DFT (PBEsol) gives SnBi2O5 in Cmc21, #36 a lowest photon energy hν with α ≥ 10 μm⁻¹ of 2.854 eV, a R(589 nm) of 21.70 %, an optical constant n at 589 nm of 2.740, an Im(ñ) at 589 nm of 0.100, an optical constant n at 193 nm of 2.533 and an Im(ñ) at 193 nm of 1.584.